First-principles data

When C10H14 in P21/c is calculated with r²SCAN+rVV10 shifted to the HSE06 gap, the direct-transition absorption onset at α = 1 × 10⁴ cm⁻¹ is 4.89 eV, the theoretical absorption onset relative to the band gap is 0.01 eV, the direct-transition absorption onset at α = 10 × 10⁴ cm⁻¹ is 5.41 eV, the direct optical absorption coefficient α at λ = 589 nm is 0.00 per μm and the limiting efficiency of a 0.5-micrometre-thick solar cell based on the direct absorption spectrum is 0.0 %. When orthorhombic niobium oxytrifluoride in P212121, orthorhombic is calculated with r²SCAN shifted to the HSE06 gap, the direct-transition absorption onset at α = 1 × 10⁴ cm⁻¹ is 5.43 eV, the theoretical absorption onset relative to the band gap is 0.02 eV, the direct-transition absorption onset at α = 10 × 10⁴ cm⁻¹ is 5.45 eV, the direct optical absorption coefficient α at λ = 589 nm is 0.00 per μm and the limiting efficiency of a 0.5-micrometre-thick solar cell based on the direct absorption spectrum is 0.0 %. We ran r²SCAN shifted to the HSE06 gap on Ca2LuBiO6 in P21/c and found that its direct-transition absorption onset at α = 1 × 10⁴ cm⁻¹ is 3.98 eV, its theoretical absorption onset relative to the band gap is 0.24 eV, its direct-transition absorption onset at α = 10 × 10⁴ cm⁻¹ is 4.19 eV, its direct optical absorption coefficient α at λ = 589 nm is 0.00 per μm and its limiting efficiency of a 0.5-micrometre-thick solar cell based on the direct absorption spectrum is 0.0 %. When monoclinic Ba(SCN)Cl in P21/m, monoclinic is calculated with r²SCAN shifted to the HSE06 gap, the direct-transition absorption onset at α = 1 × 10⁴ cm⁻¹ is 5.51 eV, the theoretical absorption onset relative to the band gap is 0.25 eV, the direct-transition absorption onset at α = 10 × 10⁴ cm⁻¹ is 5.64 eV, the direct optical absorption coefficient α at λ = 589 nm is 0.00 per μm and the limiting efficiency of a 0.5-micrometre-thick solar cell based on the direct absorption spectrum is 0.0 %. We ran r²SCAN shifted to the HSE06 gap on orthorhombic sodium tetrahydroxocuprate(II) in Pna21, orthorhombic and found that its direct-transition absorption onset at α = 1 × 10⁴ cm⁻¹ is 4.41 eV, its theoretical absorption onset relative to the band gap is 0.29 eV, its direct-transition absorption onset at α = 10 × 10⁴ cm⁻¹ is 4.43 eV, its direct optical absorption coefficient α at λ = 589 nm is 0.00 per μm and its limiting efficiency of a 0.5-micrometre-thick solar cell based on the direct absorption spectrum is 0.0 %. We ran r²SCAN shifted to the HSE06 gap on monoclinic RaGdF5 in C2/c, monoclinic and found that its direct-transition absorption onset at α = 1 × 10⁴ cm⁻¹ is 9.00 eV, its theoretical absorption onset relative to the band gap is 0.07 eV, its direct-transition absorption onset at α = 10 × 10⁴ cm⁻¹ is 9.20 eV, its direct optical absorption coefficient α at λ = 589 nm is 0.00 per μm and its limiting efficiency of a 0.5-micrometre-thick solar cell based on the direct absorption spectrum is 0.0 %. When trigonal Zn3MnS4 in P3m1, trigonal is calculated with r²SCAN shifted to the HSE06 gap, the direct-transition absorption onset at α = 1 × 10⁴ cm⁻¹ is 3.42 eV, the theoretical absorption onset relative to the band gap is 0.02 eV, the direct-transition absorption onset at α = 10 × 10⁴ cm⁻¹ is 3.82 eV, the direct optical absorption coefficient α at λ = 589 nm is 0.00 per μm and the limiting efficiency of a 0.5-micrometre-thick solar cell based on the direct absorption spectrum is 1.6 %. We ran r²SCAN+U shifted to the HSE06 gap on tetragonal Tl3UF8 in I4/mmm, tetragonal and found that its direct-transition absorption onset at α = 1 × 10⁴ cm⁻¹ is 3.03 eV, its theoretical absorption onset relative to the band gap is 0.10 eV, its direct-transition absorption onset at α = 10 × 10⁴ cm⁻¹ is 4.05 eV, its direct optical absorption coefficient α at λ = 589 nm is 0.00 per μm and its limiting efficiency of a 0.5-micrometre-thick solar cell based on the direct absorption spectrum is 1.8 %.